Computed values

* InSb, sodium atom occupying an indium lattice site: HSE06 hybrid DFT (remark: a further charge may be stable; a charge may not be stable; this method missed its lab check) lowest stable net charge -2 e
* wurtzite GaN containing 20.8 at.% boron relative to total cations, stress-free, one Ga₃₈B₁₀N₄₈ SQS, most favourable unconstrained ferroelectric reversal path identified in a cell of 48 f.u.: HSE06 on r2SCAN+rVV10 geometries (remark: not checked against measurements) switching barrier E_b 108.4 meV per formula unit
* clean GaN(0001) with N adatoms, reaction 2 N (adatoms) → N2(g) (desorption of a group V dimer) at two adatoms in neighbouring hollows (bare N and bare N), not counting the cost of moving one adatom there from the 2×2 pattern, 1.05 nm² cell: r2SCAN+rVV10 (remark: its electronic state is in doubt) ZPE correction to E_a -0.07 eV
* the transition state of the gas-phase oxidative addition Rh(EtCp) + SiH2Cl2 → Rh(SiH2Cl)(EtCp)Cl, singlet path, step 2 of 2: ωB97X-D3(BJ) distance between the Si and Cl atoms whose bond is broken in the reaction 2.33 Å, bond order (Mayer) of the Si–Cl bond broken on going from reactants to products 0.62, Rh-Si bond distance (bond that forms during the reaction) 2.24 Å, Mayer bond order of the Rh–Si bond formed in the reaction 0.78, Rh-Cl bond distance (bond that forms during the reaction) 2.41 Å, Mayer bond order of the Rh–Cl bond formed in the reaction 0.52
* a shorted capacitor of wurtzite Al0.67Sc0.33N (0001) between Pt(111) electrodes, 8 cation planes thick, ordered alloy with zigzag chains of the rarer cation, at +1% biaxial strain, fcc Pt strained to fit the film, abrupt single-domain model: PBEsol with a finer k-mesh on r2SCAN+rVV10 geometries (remark: the same calculation in HSE06 missed its lab check) electron barrier Φ_e at the interface with negative bound polarization charge 1.46 eV, Schottky barrier for electrons Φ_Bn (P toward the contact) 1.66 eV, hole SBH at the interface on the tail side of the polarization vector 1.14 eV, Schottky barrier for holes Φ_Bp (P toward the contact) 0.94 eV
* Cu (Fm-3m, no. 225), (331)-oriented surface, vicinal to (111), no surface reconstruction: DFT (PBEsol) (remark: not checked against measurements) surface energy 1.86 J/m^2 [measured: Cu (fcc, Fm-3m): mean surface energy = 1.7 J/m²]
* S incorporated on the Si sublattice at the NiSi₂/3C-SiC coincidence interface (both crystals (111)-oriented and Si-terminated), substituting on the most compressed Si site, one solute atom per 1.13 nm², matched at 9:13 surface cells, rotated by 13.9°, SiC strained by 2.9% and 2.9%: r2SCAN meta-GGA (remark: not checked against measurements; an idealized interface, with no sites tried inside the SiC; the solute relaxes over 1 Å off that site) segregation energy relative to a substitutional site in bulk NiSi₂ (negative = favorable segregation) 0.78 eV
* amorphous In-Ga-Zn-O (In:Ga:Zn = 1:3:6), O atom (neighbours Ga at 1.86 Å (which has 4 O), Zn at 1.95 Å (4 O), In at 2.15 Å (5 O)), melt-quench model no. 1, without defects, 1 eV smearing, energy calibration from the experimental ZnO peak position: r2SCAN with half a core hole (remark: such values missed their lab check; a learned potential made the glass) O K-edge absorption onset at a cross section of 0.25 Mb 531.42 eV, absorption-weighted mean photon energy ⟨E⟩ at the O K edge from 528 to 548 eV 538.89 eV, energy of the 1st of 4 peaks in the oxygen K-edge X-ray absorption spectrum 533.6 eV, O K-edge absorption peak energy (2nd of 4 peaks) 534.9 eV, O K-edge absorption peak energy (3rd of 4 peaks) 537.1 eV, position of the 4th of 4 absorption peaks at the O K edge 543.7 eV
* bare TiN(100), C atom (in C3H9Si; bonded to 3 H and Si; one of 3 alike) of the adsorbed product of the step SiMe3(NMe2) → SiMe3* + NMe2*, coverage 0.86 per nm²: PBEsol ΔSCF on r2SCAN+rVV10 geometries (remark: not checked against measurements; the product may have lower forms; the hole is probably overscreened in this small cell) C 1s BE shift from C attached to 3 H and one Si in TMSDMA vapor, after addition of the adsorbate-free substrate's work function -1.64 eV
* free pair of neutral tellurium and cesium atoms, lowest state found, E(AB) − E(A) − E(B): scalar-relativistic CCSD(T) (remark: not checked against measurements) interatomic potential at 1.4 Å 79.40 eV, interatomic potential at 1.5 Å 56.28 eV, interatomic potential at 1.6 Å 39.81 eV, interatomic potential at 1.8 Å 19.90 eV, interatomic potential at 2 Å 9.698 eV, interatomic potential at 2.2 Å 4.038 eV
* the reaction W((CH3)3CN)2(N(CH3)2)* → W((CH3)3CN)(N(CH3)2)* + (CH3)3CN* on W(110): r2SCAN+rVV10//rev-vdW-DF2 (remark: the same calculation in rev-vdW-DF2 missed its lab check) activation energy (E_a) relative to the adsorbed reactant state 1.01 eV
* free pair of neutral beryllium and tantalum atoms, lowest state found, E(AB) − E(A) − E(B): scalar-relativistic PBE0 (remark: not checked against measurements) interatomic potential at 0.45 Å 641.4 eV, interatomic potential at 0.5 Å 467.8 eV, interatomic potential at 0.6 Å 264.0 eV